DFT results

the surface reaction MoOCl4_ads → MoCl4_ads + O_ads on Mo(110) with 7.1 × 10¹⁴ cm⁻² of preadsorbed CH3 (supercell area of 1.12 nm²) was studied in harmonic transition-state theory on r²SCAN+rVV10//rev-vdW-DF2 (remark: the same calculation in rev-vdW-DF2 missed its lab check on clean surfaces' barriers; the barrier may be too high, as the path starts above the reactants' lowest state; the layer rearranges into a higher form than its reference, and a lower one may exist; may be too fast, as any rise to the separated fragments isn't counted), where its log10 of the reactive sticking coefficient at 300 °C, neglecting site blocking by the layer equals 0.0.